DFT results

We ran transition-state theory on ωB97M-V//r2SCAN+rVV10 on SiH2I2 adsorbed on amorphous Si3N4 with 4.3 NH2 and 4.3 NH per nm² (1.16 nm² cell) (remark: not checked against measurements; one patch of a glass that a learned potential made; the adsorbed molecule has a nearly broken bond; the slab has a lower form) and found that its Arrhenius E_des for intact molecular desorption at 250 °C is 1.00 eV, its decadic logarithm of the molecular desorption rate constant in s⁻¹ at 150 °C is 5.8, its decadic logarithm of the molecular desorption rate constant in s⁻¹ at 250 °C is 8.1, its decadic logarithm of the molecular desorption rate constant in s⁻¹ at 350 °C is 9.6 and its decadic logarithm of the molecular desorption rate constant in s⁻¹ at 450 °C is 10.7.
We ran transition-state theory on optB88-vdW//r2SCAN+rVV10 on bis(ethylcyclopentadienyl)ruthenium adsorbed on a full inhibitor layer of pyridine (bound by pyridine → C5H4N* + ½ H2; 4.6 per nm²) on clean Mo(110) surface (cell footprint 1.54 nm²) (remark: not checked against measurements; with estimated vibrations) and found that its Arrhenius E_des for intact molecular desorption at 250 °C is 0.82 eV, its decadic logarithm of the molecular desorption rate constant in s⁻¹ at 150 °C is 8.4, its decadic logarithm of the molecular desorption rate constant in s⁻¹ at 250 °C is 10.3 and its decadic logarithm of the molecular desorption rate constant in s⁻¹ at 350 °C is 11.6.
When bis(ethylcyclopentadienyl)ruthenium adsorbed on a full inhibitor layer of pyridine (bound by pyridine → C5H4N* + ½ H2; 4.7 per nm²), less one molecule per cell, on clean W(110) surface (cell footprint 1.48 nm²) is calculated with transition-state theory on r2SCAN+rVV10 (remark: not checked against measurements; with estimated vibrations), the Arrhenius E_des for intact molecular desorption at 250 °C is 1.19 eV, the lg(A/s⁻¹) for desorption of the undissociated molecule, T = 250 °C is 18.2, the decadic logarithm of the molecular desorption rate constant in s⁻¹ at 150 °C is 4.0, the decadic logarithm of the molecular desorption rate constant in s⁻¹ at 250 °C is 6.8 and the decadic logarithm of the molecular desorption rate constant in s⁻¹ at 350 °C is 8.6.
We ran transition-state theory on rev-vdW-DF2//r2SCAN+rVV10 on MoOCl4 adsorbed on a-Al2O3 with 7.2 F/nm² (cell footprint 1.11 nm²) (remark: not checked against measurements; includes a rearrangement of the surface; one patch of a glass that a learned potential made; the slab has a lower form) and found that its Arrhenius E_des for intact molecular desorption at 250 °C is 0.96 eV, its decadic logarithm of the molecular desorption rate constant in s⁻¹ at 150 °C is 5.8, its decadic logarithm of the molecular desorption rate constant in s⁻¹ at 250 °C is 8.0, its decadic logarithm of the molecular desorption rate constant in s⁻¹ at 350 °C is 9.4 and its decadic logarithm of the molecular desorption rate constant in s⁻¹ at 450 °C is 10.5.
When (cyclopentadienyl)tris(dimethylamido)hafnium adsorbed on a full inhibitor layer of 3-hexyne (bound by hexyne + H* → C6H11*; 2.5 per nm²) on OH-terminated amorphous HfO2 (6.7 OH nm⁻²) (cell footprint 1.19 nm²) is calculated with transition-state theory on ωB97M-V//r2SCAN+rVV10 (remark: not checked against measurements; one patch of a glass that a learned potential made; with estimated vibrations), the Arrhenius E_des for intact molecular desorption at 250 °C is 0.77 eV, the decadic logarithm of the molecular desorption rate constant in s⁻¹ at 150 °C is 9.9, the decadic logarithm of the molecular desorption rate constant in s⁻¹ at 250 °C is 11.7 and the decadic logarithm of the molecular desorption rate constant in s⁻¹ at 350 °C is 12.9.
When RuO4 adsorbed on a full inhibitor layer of 1,2,4-triazole (bound by triazole + OH* → C2H2N3* + H2O; 3.4 per nm²) on OH-terminated amorphous SiO2 (4.1 OH nm⁻²) (cell footprint 1.45 nm²) is calculated with transition-state theory on rev-vdW-DF2//r2SCAN+rVV10 (remark: not checked against measurements; one patch of a glass that a learned potential made; the slab has a lower form; with estimated vibrations), the Arrhenius E_des for intact molecular desorption at 250 °C is 0.26 eV, the decadic logarithm of the molecular desorption rate constant in s⁻¹ at 150 °C is 12.3 and the decadic logarithm of the molecular desorption rate constant in s⁻¹ at 250 °C is 12.9.
We ran transition-state theory on r2SCAN+rVV10 on tricarbonyl(trimethylenemethane)ruthenium adsorbed on a full inhibitor layer of acetylacetone (enol) (bound by Hacac → C5H7O2* + H*; 2.6 per nm²) on bare C54-TiSi2(001) (1.57 nm² cell) (remark: not checked against measurements; the slab has a lower form; with estimated vibrations) and found that its Arrhenius E_des for intact molecular desorption at 250 °C is 0.49 eV, its lg(A/s⁻¹) for desorption of the undissociated molecule, T = 250 °C is 17.6, its decadic logarithm of the molecular desorption rate constant in s⁻¹ at 150 °C is 11.7 and its decadic logarithm of the molecular desorption rate constant in s⁻¹ at 250 °C is 12.8.
We ran transition-state theory on r2SCAN+rVV10 on HfCl4 adsorbed on a full inhibitor layer of acetic acid (bound by AcOH → C2H3O2* + ½ H2; 6.7 per nm²), less one molecule per cell, on clean Cu(111) surface (cell footprint 1.48 nm²) (remark: not checked against measurements; the inhibitors move aside, over an unknown barrier; with estimated vibrations) and found that its Arrhenius E_des for intact molecular desorption at 250 °C is 2.22 eV, its lg(A/s⁻¹) for desorption of the undissociated molecule, T = 250 °C is 16.8, its decadic logarithm of the molecular desorption rate constant in s⁻¹ at 150 °C is -9.6, its decadic logarithm of the molecular desorption rate constant in s⁻¹ at 250 °C is -4.6 and its decadic logarithm of the molecular desorption rate constant in s⁻¹ at 350 °C is -1.1.
When H2 adsorbed on a full inhibitor layer of methanesulfonic acid (bound by MeSO3H → CH3SO3* + ½ H2; 5.7 per nm²) on bare Ru(0001) (1.57 nm² cell) is calculated with transition-state theory on rev-vdW-DF2//r2SCAN+rVV10 (remark: r2SCAN+rVV10 missed its lab check on layers' densities and losses; the reference surface relaxed to a lower form), the Arrhenius E_des for intact molecular desorption at 250 °C is 0.51 eV, the decadic logarithm of the molecular desorption rate constant in s⁻¹ at 150 °C is 8.7, the decadic logarithm of the molecular desorption rate constant in s⁻¹ at 250 °C is 9.9, the decadic logarithm of the molecular desorption rate constant in s⁻¹ at 350 °C is 10.7 and the decadic logarithm of the molecular desorption rate constant in s⁻¹ at 450 °C is 11.2.
When tricarbonyl(trimethylenemethane)ruthenium adsorbed on a full inhibitor layer of acetylacetone (enol) (bound by Hacac + OH* → C5H7O2* + H2O; 2.8 per nm²) on OH-terminated wz-CoO(0001), 5.7 bridge-bonded OH per nm², a model for cobalt's native oxide (cell footprint 1.40 nm²) is calculated with transition-state theory on optB88-vdW//r2SCAN+rVV10 (remark: not checked against measurements; this method nearly closes the oxide's gap; with estimated vibrations), the Arrhenius E_des for intact molecular desorption at 250 °C is 0.64 eV, the decadic logarithm of the molecular desorption rate constant in s⁻¹ at 150 °C is 9.9, the decadic logarithm of the molecular desorption rate constant in s⁻¹ at 250 °C is 11.4 and the decadic logarithm of the molecular desorption rate constant in s⁻¹ at 350 °C is 12.4.
We ran transition-state theory on r2SCAN+rVV10 on H2 adsorbed on amorphous WO3 with 4.1 OH per nm² (a model of tungsten's native oxide), carrying the product of O-H* + Ru(EtCp)2 → O-Ru(EtCp)* + EtCpH (cell footprint 1.46 nm²) (remark: not checked against measurements; one patch of a glass that a learned potential made) and found that its Arrhenius E_des for intact molecular desorption at 250 °C is 0.34 eV, its lg(A/s⁻¹) for desorption of the undissociated molecule, T = 250 °C is 15.4, its decadic logarithm of the molecular desorption rate constant in s⁻¹ at 150 °C is 11.3, its decadic logarithm of the molecular desorption rate constant in s⁻¹ at 250 °C is 12.1, its decadic logarithm of the molecular desorption rate constant in s⁻¹ at 350 °C is 12.6 and its decadic logarithm of the molecular desorption rate constant in s⁻¹ at 450 °C is 13.0.
We ran transition-state theory on rev-vdW-DF2//r2SCAN+rVV10 on butylphosphonic acid adsorbed on AlN(0001) slab in which three of every four top aluminum atoms carry NH2 and the fourth carries NH3 (cell footprint 1.00 nm²) (remark: not checked against measurements; the polar slab has an unscreened field) and found that its Arrhenius E_des for intact molecular desorption at 250 °C is 0.88 eV, its decadic logarithm of the molecular desorption rate constant in s⁻¹ at 150 °C is 9.6, its decadic logarithm of the molecular desorption rate constant in s⁻¹ at 250 °C is 11.6 and its decadic logarithm of the molecular desorption rate constant in s⁻¹ at 350 °C is 12.9.
We ran transition-state theory on optB88-vdW//r2SCAN+rVV10 on MoCl5 adsorbed on a full inhibitor layer of trimethoxy(propyl)silane (bound by Si(nPr)(OMe)3 + H* → SiC5H13O2* + CH4O; 2.0 per nm²), less one molecule per cell, on amorphous TiO2 with 4.1 OH per nm² (1.46 nm² cell) (remark: not checked against measurements; one patch of a glass that a learned potential made; with estimated vibrations) and found that its Arrhenius E_des for intact molecular desorption at 400 °C is 1.53 eV, its decadic logarithm of the molecular desorption rate constant in s⁻¹ at 250 °C is 3.0, its decadic logarithm of the molecular desorption rate constant in s⁻¹ at 400 °C is 6.3 and its decadic logarithm of the molecular desorption rate constant in s⁻¹ at 550 °C is 8.4.
When bis(cyclopentadienyl)ruthenium adsorbed on a full inhibitor layer of aniline (bound by aniline → C6H6N* + ½ H2; 4.5 per nm²) on clean TiN (100) facet (cell footprint 1.78 nm²) is calculated with transition-state theory on optB88-vdW//r2SCAN+rVV10 (remark: not checked against measurements; its electronic state is in doubt; with estimated vibrations), the Arrhenius E_des for intact molecular desorption at 250 °C is 0.55 eV, the decadic logarithm of the molecular desorption rate constant in s⁻¹ at 150 °C is 9.7, the decadic logarithm of the molecular desorption rate constant in s⁻¹ at 250 °C is 11.0 and the decadic logarithm of the molecular desorption rate constant in s⁻¹ at 350 °C is 11.9.
When MoO2Cl2 adsorbed on a full inhibitor layer of acetylacetone (enol) (bound by Hacac → C5H7O2* + ½ H2; 2.4 per nm²) on bare Pt(111) (1.67 nm² cell) is calculated with transition-state theory on optB88-vdW//r2SCAN+rVV10 (remark: not checked against measurements; with estimated vibrations), the Arrhenius E_des for intact molecular desorption at 400 °C is 0.71 eV, the decadic logarithm of the molecular desorption rate constant in s⁻¹ at 250 °C is 10.5, the decadic logarithm of the molecular desorption rate constant in s⁻¹ at 400 °C is 12.0 and the decadic logarithm of the molecular desorption rate constant in s⁻¹ at 550 °C is 13.0.
When HfCl4 adsorbed on OH/H-terminated Si(100)-(2×1) (one of each per dimer, all OH on the same side of the dimer row) (cell footprint 1.18 nm²) is calculated with transition-state theory on optB88-vdW//r2SCAN+rVV10 (remark: not checked against measurements), the Arrhenius E_des for intact molecular desorption at 250 °C is 1.11 eV, the decadic logarithm of the molecular desorption rate constant in s⁻¹ at 150 °C is 4.3, the decadic logarithm of the molecular desorption rate constant in s⁻¹ at 250 °C is 6.9, the decadic logarithm of the molecular desorption rate constant in s⁻¹ at 350 °C is 8.6 and the decadic logarithm of the molecular desorption rate constant in s⁻¹ at 450 °C is 9.8.
When trimethoxy(propyl)silane adsorbed on OH-covered Cu2O(100) (5.6 bridging OH per nm²), a model for native Cu oxide (cell footprint 1.43 nm²) is calculated with transition-state theory on optB88-vdW//r2SCAN+rVV10 (remark: not checked against measurements), the Arrhenius E_des for intact molecular desorption at 250 °C is 1.08 eV, the decadic logarithm of the molecular desorption rate constant in s⁻¹ at 150 °C is 6.6, the decadic logarithm of the molecular desorption rate constant in s⁻¹ at 250 °C is 9.1, the decadic logarithm of the molecular desorption rate constant in s⁻¹ at 350 °C is 10.7 and the decadic logarithm of the molecular desorption rate constant in s⁻¹ at 450 °C is 11.9.
When tetrakis(dimethylamido)zirconium adsorbed on a full inhibitor layer of (dimethylamino)trimethylsilane (bound by SiMe3(NMe2) + H* → SiC3H9* + C2H7N; 3.0 per nm²), less one molecule per cell, on m-ZrO2(-111) hydroxylated with 4.5 bridging OH nm⁻² (cell footprint 1.33 nm²) is calculated with transition-state theory on r2SCAN+rVV10 (remark: not checked against measurements; with estimated vibrations), the Arrhenius E_des for intact molecular desorption at 250 °C is 1.13 eV, the lg(A/s⁻¹) for desorption of the undissociated molecule, T = 250 °C is 23.2, the decadic logarithm of the molecular desorption rate constant in s⁻¹ at 150 °C is 9.8 and the decadic logarithm of the molecular desorption rate constant in s⁻¹ at 250 °C is 12.3.
We ran transition-state theory on r2SCAN+rVV10 on MoCl5 adsorbed on a full inhibitor layer of aniline (bound by aniline → C6H6N* + ½ H2; 4.3 per nm²), less one molecule per cell, on clean NiAl (110) facet (cell footprint 0.92 nm²) (remark: not checked against measurements; the inhibitors move aside, over an unknown barrier; with estimated vibrations) and found that its Arrhenius E_des for intact molecular desorption at 400 °C is 2.51 eV, its lg(A/s⁻¹) for desorption of the undissociated molecule, T = 400 °C is 17.8, its decadic logarithm of the molecular desorption rate constant in s⁻¹ at 250 °C is -6.4, its decadic logarithm of the molecular desorption rate constant in s⁻¹ at 400 °C is -1.0 and its decadic logarithm of the molecular desorption rate constant in s⁻¹ at 550 °C is 2.4.
We ran transition-state theory on r2SCAN+rVV10 on bis(2,4-dimethylpentadienyl)ruthenium adsorbed on bare cubic TaN(100), distorted (cell footprint 1.54 nm²) (remark: not checked against measurements; includes a rearrangement of the surface; its electronic state is in doubt; the adsorbed molecule has a nearly broken bond; the ideal slab's distortion is peculiar to this cell) and found that its Arrhenius E_des for intact molecular desorption at 250 °C is 4.73 eV, its lg(A/s⁻¹) for desorption of the undissociated molecule, T = 250 °C is 20.1, its decadic logarithm of the molecular desorption rate constant in s⁻¹ at 150 °C is -36.2, its decadic logarithm of the molecular desorption rate constant in s⁻¹ at 250 °C is -25.4, its decadic logarithm of the molecular desorption rate constant in s⁻¹ at 350 °C is -18.1 and its decadic logarithm of the molecular desorption rate constant in s⁻¹ at 450 °C is -12.9.
When MoCl5 adsorbed on a full inhibitor layer of (dimethylamino)trimethylsilane (bound by SiMe3(NMe2) + H* → SiC3H9* + C2H7N; 2.5 per nm²), less one molecule per cell, on disordered RuO2/Ru(0001) with 3.8 OH nm⁻², a stand-in for ruthenium's native oxide (cell footprint 1.57 nm²) is calculated with transition-state theory on optB88-vdW//r2SCAN+rVV10 (remark: not checked against measurements; its electronic state is in doubt; one patch of a glass that a learned potential made; with estimated vibrations), the Arrhenius E_des for intact molecular desorption at 400 °C is 1.70 eV, the decadic logarithm of the molecular desorption rate constant in s⁻¹ at 250 °C is 2.6, the decadic logarithm of the molecular desorption rate constant in s⁻¹ at 400 °C is 6.3 and the decadic logarithm of the molecular desorption rate constant in s⁻¹ at 550 °C is 8.6.